Formula; Symmetry; Case; Theory; Remark; Substitutional energy [eV]
η-carbide-type Ti₄Ni₂O; -; platinum atom occupying a nickel lattice site (Pt(Ni)), 1 in every 8 substituted; BEEF-vdW; doubtful: it includes the strain energy of another functional's geometry; -1.1
Sr₂Rh₄Sn₃Sb; C222; gallium atom occupying a tin lattice site (Ga(Sn)) (5-fold site), 1 in every 9 substituted; GGA-PBEsol; -; 0.1
enargite-type Cu₃SbS₄; -; tin atom occupying a copper lattice site (Sn(Cu)) (site 2 of 2), 1 in every 12 substituted; r²SCAN; -; 0.7
Ga₂AlAs₃; Cc; tellurium atom occupying an arsenic lattice site (Te(As)) (site 3 of 3), 1 in every 24 substituted; MS-PBEl; doubtful: it includes the strain energy of another functional's geometry; 1.1